1. SiC (space group P6_3mc, hexagonal), substitutional N on the Si site at the C core of the vacancy Frank partial, polytype 4H, Burgers vector b = 1/4[0001], line sense ⟨11-20⟩, fault lying in (0001), best core structure located, defects 12.3 Å apart along the core: r2SCAN meta-GGA (remark: not checked against measurements) Fermi level above the bulk VBM at which the defect at the core changes between charge states +1 and 0 1.27 eV, Fermi level above the bulk VBM at which the defect at the core changes between charge states 0 and -1 1.67 eV, (+1/0) transition level above the bulk valence band maximum for the defect in bulk material 1.33 eV, (0/-1) transition level above the bulk valence band maximum for the defect in bulk material 1.83 eV